Computed values

Q: What does r2SCAN give for Y2Pt3Cu (space group R-3m) (on the lattice of Y2Ru3Cu)?
A: The intrinsic resistivity at 300 K is 34 μΩ·cm.